| compound | case | method | remark | result |
|---|---|---|---|---|
| the aqueous cleavage of the Si-H bond of SiH2(SiH3)-H (a cluster model of silicon) by OH⁻ with N(CH3)4⁺ | 3 further explicit waters, etchant at 1 mol/L, its parts already together, associative path | LC-ωPBE-D3(BJ)/SMD//B3LYP-D4 | this method missed its lab check | free energy of the pre-reaction complex with respect to the isolated reactants at 25 °C 25.5 kJ mol⁻¹; G(TS1) − G(separated reactants) for Si–O formation at 25 °C 51.4 kJ mol⁻¹; G_rel of the intermediate (adduct, 25 °C, separated reactants as reference) 36.7 kJ mol⁻¹; Gibbs free energy of TS2 (Si–H bond cleavage with H transfer) relative to the separated reactants at 25 °C 65.3 kJ mol⁻¹; ΔG of the product complex vs. separated reactants (25 °C) -53.5 kJ mol⁻¹ |
| aqueous cleavage of the Si-H bond of SiH-H on an edge of a ten-atom cage cut from silicon and capped with H, as on a (100) face (a cluster model of silicon) by OH⁻ with N(CH3)4⁺ | 3 additional explicit water molecules, 1 M preassociated etchant, associative pathway | ωB97M-V/C-PCM//B3LYP-D4 | this method missed its lab check | free energy of the pre-reaction complex with respect to the isolated reactants at 25 °C 38.7 kJ mol⁻¹; G(TS1) − G(separated reactants) for Si–O formation at 25 °C 37.3 kJ mol⁻¹; Gibbs free energy at 25 °C of adduct intermediate Int1 referenced to the infinitely separated reactants 7.8 kJ mol⁻¹; Gibbs energy of the Si–H cleavage transition state (TS2) at 25 °C measured from the reactants at infinite separation 54.0 kJ mol⁻¹; relative Gibbs energy ΔG of INT2 (bond cleaved, incoming group bound to the central atom, 25 °C, separated reactants as zero) 39.0 kJ mol⁻¹; ΔG of the product complex vs. separated reactants (25 °C) -60.2 kJ mol⁻¹ |
| solution-phase oxidation by ClO⁻ of the Si–Ge linkage in Si(OH)₃–GeH₃ (a cluster mimicking SiGe, with water as solvent) | microsolvated by 3 additional waters, 1 mol/L etchant, concerted oxidation | r²SCAN-D4/SMD//B3LYP-D4 | this method missed its lab check | free energy of the pre-reaction complex with respect to the isolated reactants at 25 °C 5.0 kJ mol⁻¹; Gibbs energy of the transition state relative to the separated reactants (Si-O forms, Ge-O forms, Si-Ge breaks and O-Cl breaks, 25 °C) 33.8 kJ/mol; ΔG of the product complex vs. separated reactants (25 °C) -438.0 kJ mol⁻¹ |
| the aqueous cleavage of the Si-O bond of SiF3-OSiH3 (a cluster model of SiO2) by HF2⁻ | 2 further explicit waters, etchant at 1 mol/L, associative path | ωB97M-V/C-PCM//B3LYP-D4 | this method missed its lab check | free energy of the pre-reaction complex with respect to the isolated reactants at 25 °C 24.8 kJ mol⁻¹; Gibbs free energy at 25 °C of adduct intermediate Int1 referenced to the infinitely separated reactants -20.5 kJ mol⁻¹; G(TS2) − G(separated reactants) for the Si–F bond-forming and H-transfer step at 25 °C -1.2 kJ mol⁻¹; relative Gibbs energy of the adduct INT2 (25 °C, separated reactants as zero) 0.0 kJ mol⁻¹; ΔG‡ of TS3 (step with 2 H transfers) with respect to the separated reactants at 25 °C 2.7 kJ mol⁻¹; ΔG(INT3, adduct) vs. separated reactants at 25 °C -41.2 kJ mol⁻¹ |
| hydrolytic cleavage of the Si-O linkage of Si(CH₂OH)(OH)₂-OSiH₃ by water, assisted by H₃PO₄(aq) (cluster model, low-k film or silane monolayer) | associative attack at 1 molar etchant, with 3 more water molecules included explicitly | PBE0-D3(BJ)/SMD//B3LYP-D4 | this method missed its lab check | free energy of the pre-reaction complex with respect to the isolated reactants at 25 °C -2.6 kJ mol⁻¹; G_rel of the intermediate (adduct, 25 °C, separated reactants as reference) 62.5 kJ mol⁻¹; ΔG_TS2 (Si-O breaking + H transfer, T = 25 °C, relative to the free reactants) 66.0 kJ mol⁻¹; ΔG of the product complex vs. separated reactants (25 °C) 13.1 kJ mol⁻¹ |
| NH₄⁺-assisted cleavage by F⁻ of the Ge–Si bond in a Ge(SiH₃)₂(OH)-SiH₃ cluster representing SiGe in water | direct mechanism with no adduct intermediate, 3 additional explicit waters, preformed etchant complex at 1 mol/L | r²SCAN-D4/SMD//B3LYP-D4 | this method missed its lab check | free energy of the pre-reaction complex with respect to the isolated reactants at 25 °C 20.9 kJ mol⁻¹; relative free energy of the post-cleavage intermediate carrying a new group on its center (25 °C, sum of isolated reactants set to zero) 132.5 kJ mol⁻¹; ΔG‡(TS2, H transfer) measured from the separated reactants at 25 °C 124.9 kJ mol⁻¹; ΔG of the product complex vs. separated reactants (25 °C) 28.1 kJ mol⁻¹ |
| Si-H bond of Si(SiH₃)F₂-H, a model cluster for silicon, oxidized by aqueous peroxyacetic acid in the presence of HF | 3 additional explicit water molecules, 1 M preassociated etchant, stepwise oxidation | LC-ωPBE-D3(BJ)/SMD//B3LYP-D4 | this method missed its lab check | free energy of the pre-reaction complex with respect to the isolated reactants at 25 °C 20.2 kJ mol⁻¹; G_rel of the intermediate (adduct, 25 °C, separated reactants as reference) 35.8 kJ mol⁻¹; TS2 free energy relative to the sum of the isolated reactants (H-O forms as Si-H and O-O break with H transfer, T = 25 °C) 91.1 kJ mol⁻¹; ΔG of the product complex vs. separated reactants (25 °C) -445.5 kJ mol⁻¹ |
| rupture of the Ta–O linkage of TaO(OH)₂-OTaO(OH)₂ (a molecular model of Ta₂O₅) in water on attack by HO₂⁻ (whose O–O linkage stays intact) | 3 additional explicit water molecules, 1 M etchant, pathway in which the metal first binds the incoming group | ωB97M-V/C-PCM//B3LYP-D4 | this method missed its lab check; includes the metal's uptake of water; the metal may hold too few waters; forms with a further bridge, which can be much lower, were left out | free energy of the pre-reaction complex with respect to the isolated reactants at 25 °C -178.8 kJ mol⁻¹; G(TS1) − G(separated reactants) for Ta–O formation at 25 °C -175.7 kJ mol⁻¹; ΔG(INT1) at 25 °C relative to separated reactants (scissile bond intact, incoming non-water ligand coordinated to the metal) -193.3 kJ mol⁻¹; free energy of intermediate 2, with the bond unbroken and a new non-aqua ligand on the metal centre, relative to the isolated reactants at 25 °C -220.3 kJ mol⁻¹; Gibbs free energy of the third intermediate (bond intact, new non-water ligand on the metal) relative to the separated reactants at 25 °C -233.7 kJ mol⁻¹ |
| Si-H scission by NH₂O⁻ (aq., Si(GeH₃)₃-H cluster for SiGe) | associative attack at 1 molar etchant, with 3 more water molecules included explicitly | PBE0-D3(BJ)/SMD//B3LYP-D4 | this method missed its lab check | free energy of the pre-reaction complex with respect to the isolated reactants at 25 °C 28.5 kJ mol⁻¹; G_rel of the intermediate (adduct, 25 °C, separated reactants as reference) 10.7 kJ mol⁻¹; Gibbs free energy of TS2 (Si–H bond cleavage with H transfer) relative to the separated reactants at 25 °C 74.5 kJ mol⁻¹; ΔG of the product complex vs. separated reactants (25 °C) -24.6 kJ mol⁻¹ |
| aqueous-phase reaction ScF₂(H₂O)-NHSc(OH)₂(H₂O) + H₂O₂ breaking the Sc-N bond but not the O-O bond of H₂O₂ (cluster model of ScN) | 3 additional explicit water molecules, 1 M etchant, pathway in which the metal first binds the incoming group | PBE0-D3(BJ)/SMD//B3LYP-D4 | this method missed its lab check; includes the metal's uptake of water; the metal may hold too few waters; forms with a further bridge, which can be much lower, were left out | free energy of the pre-reaction complex with respect to the isolated reactants at 25 °C -61.7 kJ mol⁻¹; Gibbs free energy difference ΔG at 25 °C of transition state 1 (Sc-O formation accompanied by H transfer) with respect to the sum of the isolated reactants -32.9 kJ mol⁻¹; Gibbs free energy of the intermediate (bond intact, new non-water ligand on the metal) relative to the separated reactants at 25 °C -73.6 kJ mol⁻¹; ΔG_TS2 (Sc-N breaking + H transfer, T = 25 °C, relative to the free reactants) -36.6 kJ mol⁻¹; ΔG of the product complex vs. separated reactants (25 °C) -135.8 kJ mol⁻¹ |
| the aqueous cleavage of the Sc-O bond of Sc(OH)2(H2O)-OSc(OH)2(H2O) (a cluster model of Sc2O3) by F⁻ | 3 further explicit waters, etchant at 1 mol/L, a path on which the metal first binds the new group | PBE0-D3(BJ)/SMD//B3LYP-D4 | this method missed its lab check; includes the metal's uptake of water; the metal may hold too few waters; forms with a further bridge, which can be much lower, were left out | free energy of the pre-reaction complex with respect to the isolated reactants at 25 °C -35.8 kJ mol⁻¹; G(TS1) − G(separated reactants) for Sc–F formation at 25 °C -6.6 kJ mol⁻¹; ΔG_TS2 (Sc-O breaking + H transfer, T = 25 °C, relative to the free reactants) -31.0 kJ mol⁻¹; ΔG of the product complex vs. separated reactants (25 °C) -38.0 kJ mol⁻¹ |
| breaking of the silicon-silicon bond in SiH₂(SiH₃)-SiH₃ (a molecular model of silicon) by the F⁻ ion in water | associative attack at 1 molar etchant, with 2 more water molecules included explicitly | r²SCAN-D4/SMD//B3LYP-D4 | this method missed its lab check | free energy of the pre-reaction complex with respect to the isolated reactants at 25 °C 27.6 kJ mol⁻¹; G(TS1) − G(separated reactants) for Si–F formation at 25 °C 49.0 kJ mol⁻¹; Gibbs free energy at 25 °C of adduct intermediate Int1 referenced to the infinitely separated reactants 40.4 kJ mol⁻¹; relative Gibbs energy ΔG of INT2 (bond cleaved, incoming group bound to the central atom, 25 °C, separated reactants as zero) 86.1 kJ mol⁻¹; G_rel of TS3 (Si–O formation + H transfer, 25 °C, zero at isolated reactants) 79.0 kJ mol⁻¹; ΔG of the product complex vs. separated reactants (25 °C) -29.2 kJ mol⁻¹ |
| breaking of the Ta-O bond in a cluster model of Ta₂O₅, TaO(OH)₂-OTaO(OH)₂, on reaction with F⁻ in the aqueous phase | 3 additional explicit water molecules, 1 M etchant, pathway in which the metal first binds the incoming group | LC-ωPBE-D3(BJ)/SMD//B3LYP-D4 | this method missed its lab check; includes the metal's uptake of water; the metal may hold too few waters; forms with a further bridge, which can be much lower, were left out | free energy of the pre-reaction complex with respect to the isolated reactants at 25 °C -62.1 kJ mol⁻¹; G(TS1) − G(separated reactants) for Ta–F formation at 25 °C -52.7 kJ mol⁻¹; Gibbs free energy of the intermediate (bond intact, new non-water ligand on the metal) relative to the separated reactants at 25 °C -111.6 kJ mol⁻¹; Gibbs energy of the Ta–O cleavage transition state (TS2) at 25 °C measured from the reactants at infinite separation -47.2 kJ mol⁻¹ |
| cleavage of the Ta–O bond by HF in water for the TaO(OH)₂-OTaO(OH)₂ cluster model of Ta₂O₅ | 4 additional explicit water molecules, 1 M etchant, pathway in which the metal first binds the incoming group | r²SCAN-D4/SMD//B3LYP-D4 | this method missed its lab check; includes the metal's uptake of water; the metal may hold too few waters; forms with a further bridge, which can be much lower, were left out | free energy of the pre-reaction complex with respect to the isolated reactants at 25 °C -95.5 kJ mol⁻¹; Gibbs free energy difference ΔG at 25 °C of transition state 1 (Ta-F formation accompanied by H transfer) with respect to the sum of the isolated reactants -69.9 kJ mol⁻¹; ΔG(INT1) at 25 °C relative to separated reactants (scissile bond intact, incoming non-water ligand coordinated to the metal) -133.9 kJ mol⁻¹; ΔG(separated reactants → TS2) at 25 °C with 2 H transfers in TS2 -76.5 kJ mol⁻¹; free energy of intermediate 2, with the bond unbroken and a new non-aqua ligand on the metal centre, relative to the isolated reactants at 25 °C -110.0 kJ mol⁻¹; ΔG of the product complex vs. separated reactants (25 °C) -103.3 kJ mol⁻¹ |
| the aqueous oxidation of the Si-H bond of Si(SiH3)2F-H (a cluster model of silicon) by ClO⁻ | 3 further explicit waters, etchant at 1 mol/L, multistep oxidation | DLPNO-CCSD(T)/CBS//B3LYP-D4 plus ωB97M-V/SMD solvation | this method missed its lab check | free energy of the pre-reaction complex with respect to the isolated reactants at 25 °C 28.7 kJ mol⁻¹; G_rel of the intermediate (adduct, 25 °C, separated reactants as reference) 2.9 kJ mol⁻¹; free-energy barrier height of TS2 vs. free reactants (H–O made, Si–H and O–Cl broken), 25 °C 49.2 kJ mol⁻¹; ΔG of the product complex vs. separated reactants (25 °C) -397.3 kJ mol⁻¹ |
| H₃O⁺-mediated Si–O bond hydrolysis in Si(OSiH₃)F₂–OSiH₃ (SiO₂ cluster model) in aqueous solution | associative attack at 1 molar etchant, with 2 more water molecules included explicitly | DLPNO-CCSD(T)/CBS//B3LYP-D4 plus ωB97M-V/SMD solvation | this method missed its lab check; probably too high, as the hydronium must stay beside the bond | free energy of the pre-reaction complex with respect to the isolated reactants at 25 °C 38.0 kJ mol⁻¹; G(TS1) − G(separated reactants) for Si–O formation at 25 °C 83.7 kJ mol⁻¹; Gibbs free energy at 25 °C of adduct intermediate Int1 referenced to the infinitely separated reactants 79.7 kJ mol⁻¹; ΔG‡(TS2, H transfer) measured from the separated reactants at 25 °C 83.6 kJ mol⁻¹; relative Gibbs energy of the adduct INT2 (25 °C, separated reactants as zero) 82.1 kJ mol⁻¹; ΔG(INT3, adduct) vs. separated reactants at 25 °C 88.0 kJ mol⁻¹ |
| silicon nitride wet-etch step in which aqueous H₃O⁺ breaks the Si-N bond of the model cluster Si(OH)₃-NHSiH₃ by acid hydrolysis | associative attack at 1 molar etchant, with 4 more water molecules included explicitly | LC-ωPBE-D3(BJ)/SMD//B3LYP-D4 | this method missed its lab check | free energy of the pre-reaction complex with respect to the isolated reactants at 25 °C 19.8 kJ mol⁻¹; G(TS1) − G(separated reactants) for Si–O formation at 25 °C 36.1 kJ mol⁻¹; Gibbs free energy at 25 °C of adduct intermediate Int1 referenced to the infinitely separated reactants 10.7 kJ mol⁻¹; relative Gibbs energy of the adduct INT2 (25 °C, separated reactants as zero) 27.6 kJ mol⁻¹; G(TS3, Si-N breaking) − ΣG(isolated reactants) at 25 °C 34.3 kJ mol⁻¹; ΔG of the product complex vs. separated reactants (25 °C) -32.8 kJ mol⁻¹ |
| the aqueous cleavage of the Ge-H bond of Ge(SiH3)3-H (a cluster model of SiGe) by OH⁻ with N(CH3)4⁺ | 3 further explicit waters, etchant at 1 mol/L, its parts already together, direct path with no adduct | PBE0-D3(BJ)/SMD//B3LYP-D4 | this method missed its lab check | free energy of the pre-reaction complex with respect to the isolated reactants at 25 °C 29.0 kJ mol⁻¹; relative free energy of the post-cleavage intermediate carrying a new group on its center (25 °C, sum of isolated reactants set to zero) 112.1 kJ mol⁻¹; ΔG of the product complex vs. separated reactants (25 °C) 26.6 kJ mol⁻¹ |
| aqueous oxidation of the Ge-H bond of GeH2(GeH3)-H (a cluster model of germanium) by H2O2 with F⁻ | 3 extra explicit H2O, preassociated etchant at 1 mol/L, concerted oxidation | PBE0-D3(BJ)/SMD//B3LYP-D4 | this method missed its lab check | free energy of the pre-reaction complex with respect to the isolated reactants at 25 °C 21.3 kJ mol⁻¹; ΔG‡ relative to separated reactants for Ge-O bond formation, H-O bond formation, Ge-H bond breaking, O-O bond breaking and H transfer, 25 °C 134.7 kJ mol⁻¹; ΔG of the product complex vs. separated reactants (25 °C) -334.5 kJ mol⁻¹ |
| H₃PO₄-aided Si-O hydrolysis step in aqueous etching of Ti silicate (cluster model Si(OH)₃-OTi(OH)₃) | associative attack at 1 molar etchant, with 3 more water molecules included explicitly | LC-ωPBE-D3(BJ)/SMD//B3LYP-D4 | this method missed its lab check; includes the metal's uptake of water; the metal may hold too few waters; forms with a further bridge, which can be much lower, were left out | free energy of the pre-reaction complex with respect to the isolated reactants at 25 °C -24.8 kJ mol⁻¹; first transition-state Gibbs energy referenced to infinitely separated reactants (silicon–oxygen bond formation and 2 hydrogen transfers, 25 °C) 48.3 kJ mol⁻¹; G_rel of the intermediate (adduct, 25 °C, separated reactants as reference) 43.5 kJ mol⁻¹; Gibbs energy of the Si–O cleavage transition state (TS2) at 25 °C measured from the reactants at infinite separation 57.2 kJ mol⁻¹; ΔG of the product complex vs. separated reactants (25 °C) 5.6 kJ mol⁻¹ |
| breaking of the V-O bond in a cluster model of V₂O₅, VO(OH)₂-OVO(OH)₂, on reaction with F⁻ in the aqueous phase | 3 additional explicit water molecules, 1 M etchant, pathway in which the metal first binds the incoming group | ωB97M-V/C-PCM//B3LYP-D4 | this method missed its lab check; a structure keeps a stray imaginary mode; includes the metal's uptake of water; the metal may hold too few waters; forms with a further bridge, which can be much lower, were left out | free energy of the pre-reaction complex with respect to the isolated reactants at 25 °C -8.7 kJ mol⁻¹ |
| HO₂⁻-mediated cleavage of the Si-N bond of the silicon nitride cluster model Si(NHSiH₃)(OH)₂-NHSiH₃ in water, the O-O bond of HO₂⁻ staying intact | associative attack at 1 molar etchant, with 3 more water molecules included explicitly | PBE0-D3(BJ)/SMD//B3LYP-D4 | this method missed its lab check | free energy of the pre-reaction complex with respect to the isolated reactants at 25 °C -13.1 kJ mol⁻¹; G(TS1) − G(separated reactants) for Si–O formation at 25 °C 34.0 kJ mol⁻¹; Gibbs free energy at 25 °C of adduct intermediate Int1 referenced to the infinitely separated reactants 17.5 kJ mol⁻¹; ΔG‡(TS2, H transfer) measured from the separated reactants at 25 °C 48.1 kJ mol⁻¹; relative Gibbs energy of the adduct INT2 (25 °C, separated reactants as zero) 30.0 kJ mol⁻¹; G(TS3, Si-N breaking) − ΣG(isolated reactants) at 25 °C 33.2 kJ mol⁻¹ |
| the aqueous cleavage of the Si-N bond of SiF3-NHSi(NH2)3 (a cluster model of silicon nitride) by F⁻ | 3 further explicit waters, etchant at 1 mol/L, associative path | PBE0-D3(BJ)/SMD//B3LYP-D4 | this method missed its lab check | free energy of the pre-reaction complex with respect to the isolated reactants at 25 °C 18.8 kJ mol⁻¹; G(TS1) − G(separated reactants) for Si–F formation at 25 °C 40.6 kJ mol⁻¹; Gibbs free energy at 25 °C of adduct intermediate Int1 referenced to the infinitely separated reactants -20.7 kJ mol⁻¹; G_rel(TS2) at 25 °C (Si–O bond making, isolated reactants = 0) 20.3 kJ mol⁻¹; relative Gibbs energy of the adduct INT2 (25 °C, separated reactants as zero) 14.3 kJ mol⁻¹; Gibbs energy ΔG of transition state 3 (hydrogen transfer step) with respect to infinitely separated reactants at 25 °C 14.5 kJ mol⁻¹ |
| Si–O bond-breaking reaction between the F⁻ ion and Si(OH)₃-OH under aqueous conditions | associative attack at 1 molar etchant, with 6 more water molecules included explicitly | r²SCAN-D4/SMD//B3LYP-D4 | this method missed its lab check | free energy of the pre-reaction complex with respect to the isolated reactants at 25 °C -3.7 kJ mol⁻¹; G(TS1) − G(separated reactants) for Si–F formation at 25 °C 31.2 kJ mol⁻¹; G_rel of the intermediate (adduct, 25 °C, separated reactants as reference) 19.3 kJ mol⁻¹; ΔG_TS2 (Si-O breaking + 2 H transfers, T = 25 °C, relative to the free reactants) 57.2 kJ mol⁻¹; ΔG of the product complex vs. separated reactants (25 °C) 3.8 kJ mol⁻¹ |
| solution-phase oxidation by ClO⁻ of the Si–Ge linkage in SiH(GeH₃)(OH)–GeH₃ (a cluster mimicking SiGe, with water as solvent) | microsolvated by 3 additional waters, 1 mol/L etchant, concerted oxidation | r²SCAN-D4/SMD//B3LYP-D4 | this method missed its lab check | free energy of the pre-reaction complex with respect to the isolated reactants at 25 °C 12.4 kJ mol⁻¹; Gibbs energy of the transition state relative to the separated reactants (Si-O forms, Ge-O forms, Si-Ge breaks and O-Cl breaks, 25 °C) 38.7 kJ/mol; ΔG of the product complex vs. separated reactants (25 °C) -410.2 kJ mol⁻¹ |
| Ge–O scission by HF₂⁻(aq) in the Ge(OH)₃-OSiH₃ cluster representing the oxide of SiGe | no further explicit waters, etchant at 1 mol/L, associative path | ωB97M-V/SMD//B3LYP-D4 | this method missed its lab check; with so few waters the separated reactants lie too high, so the etchant seems too reactive | free energy of the pre-reaction complex with respect to the isolated reactants at 25 °C -3.4 kJ mol⁻¹; G(TS1) − G(separated reactants) for Ge–F formation at 25 °C 1.7 kJ mol⁻¹; G_rel of the intermediate (adduct, 25 °C, separated reactants as reference) -8.3 kJ mol⁻¹; ΔG_TS2 (Ge-O breaking + H transfer, T = 25 °C, relative to the free reactants) 21.7 kJ mol⁻¹; ΔG of the product complex vs. separated reactants (25 °C) -29.8 kJ mol⁻¹ |
| aqueous cleavage of the Ge-O bond of GeH2(GeH3)-OH (a cluster model of germanium) by HF with H3O⁺ | 3 additional explicit water molecules, 1 M preassociated etchant, associative pathway | PBE0-D3(BJ)/SMD//B3LYP-D4 | this method missed its lab check | free energy of the pre-reaction complex with respect to the isolated reactants at 25 °C 16.4 kJ mol⁻¹ |
| aqueous hydrolysis of the Si-O bond joining SiF₃ and OSi(CH₃)₃ in a silylated-oxide or low-k-film cluster model, with water as the only reagent | in neat water with 3 additional explicit waters, associative route | ωB97M-V/C-PCM//B3LYP-D4 | this method missed its lab check | free energy of the pre-reaction complex with respect to the isolated reactants at 25 °C 34.1 kJ mol⁻¹; Gibbs free energy at 25 °C of adduct intermediate Int1 referenced to the infinitely separated reactants 31.0 kJ mol⁻¹; relative Gibbs energy of the adduct INT2 (25 °C, separated reactants as zero) 43.7 kJ mol⁻¹; ΔG(INT3, adduct) vs. separated reactants at 25 °C 33.6 kJ mol⁻¹; ΔG‡ of TS4 (Si–O bond scission) measured from the separated reactants at 25 °C 46.6 kJ mol⁻¹ |
| the aqueous cleavage of the Si-O bond of SiF-O at a bridgehead of the cage Si(OSiH2O)3SiH (a cluster model of SiO2) by HF | 3 further explicit waters, etchant at 1 mol/L, associative path | LC-ωPBE-D3(BJ)/SMD//B3LYP-D4 | this method missed its lab check | free energy of the pre-reaction complex with respect to the isolated reactants at 25 °C 33.6 kJ mol⁻¹; Gibbs free energy difference ΔG at 25 °C of transition state 1 (Si-F formation accompanied by H transfer) with respect to the sum of the isolated reactants 57.5 kJ mol⁻¹; Gibbs free energy at 25 °C of adduct intermediate Int1 referenced to the infinitely separated reactants 37.9 kJ mol⁻¹; relative Gibbs energy of the adduct INT2 (25 °C, separated reactants as zero) 40.3 kJ mol⁻¹; G(TS3, Si-O breaking) − ΣG(isolated reactants) at 25 °C 43.7 kJ mol⁻¹; ΔG of the product complex vs. separated reactants (25 °C) 15.6 kJ mol⁻¹ |
| Ge-Ge bond cleavage in GeH₂(GeH₃)-GeH₃ (a cluster model of germanium) by OH⁻ in aqueous solution | no further explicit waters, etchant at 1 mol/L, associative path | LC-ωPBE-D3(BJ)/SMD//B3LYP-D4 | this method missed its lab check; with so few waters the separated reactants lie too high, so the etchant seems too reactive | free energy of the pre-reaction complex with respect to the isolated reactants at 25 °C 19.8 kJ mol⁻¹; G(TS1) − G(separated reactants) for Ge–O formation at 25 °C 54.4 kJ mol⁻¹; Gibbs free energy at 25 °C of adduct intermediate Int1 referenced to the infinitely separated reactants 50.7 kJ mol⁻¹; free energy of the second transition state (Ge–Ge bond breaking) with respect to the isolated reactants at 25 °C 87.6 kJ mol⁻¹; relative Gibbs energy ΔG of INT2 (bond cleaved, incoming group bound to the central atom, 25 °C, separated reactants as zero) 43.5 kJ mol⁻¹; Gibbs energy ΔG of transition state 3 (hydrogen transfer step) with respect to infinitely separated reactants at 25 °C 79.3 kJ mol⁻¹ |
| Si–O bond-breaking reaction of HF with the titanium silicate cluster SiF₃-OTi(OH)₃ in water | associative attack at 1 molar etchant, with 3 more water molecules included explicitly | LC-ωPBE-D3(BJ)/SMD//B3LYP-D4 | this method missed its lab check; includes the metal's uptake of water; the metal may hold too few waters; forms with a further bridge, which can be much lower, were left out | free energy of the pre-reaction complex with respect to the isolated reactants at 25 °C 4.0 kJ mol⁻¹; G(TS1) − G(separated reactants) for Si–F formation at 25 °C 19.7 kJ mol⁻¹; Gibbs free energy at 25 °C of adduct intermediate Int1 referenced to the infinitely separated reactants -16.5 kJ mol⁻¹; ΔG(separated reactants → TS2) at 25 °C with 2 H transfers in TS2 23.0 kJ mol⁻¹; relative Gibbs energy of the adduct INT2 (25 °C, separated reactants as zero) 0.7 kJ mol⁻¹; Gibbs energy of the third activated complex (Si-O bond forming) minus the summed Gibbs energies of the individual reactants at 25 °C 12.1 kJ mol⁻¹ |
| aqueous-phase oxidation of the Ge-Ge bond of Ge(GeH₃)₂(OH)-GeH₃ (Ge cluster model) by H₂O₂ + HCl | 3 extra explicit H2O, preassociated etchant at 1 mol/L, concerted oxidation | LC-ωPBE-D3(BJ)/SMD//B3LYP-D4 | this method missed its lab check | free energy of the pre-reaction complex with respect to the isolated reactants at 25 °C -0.2 kJ mol⁻¹; ΔG‡ relative to separated reactants for 2 Ge-O bonds forming, Ge-Ge bond breaking and O-O bond breaking, 25 °C 143.8 kJ mol⁻¹; ΔG of the product complex vs. separated reactants (25 °C) -364.2 kJ mol⁻¹ |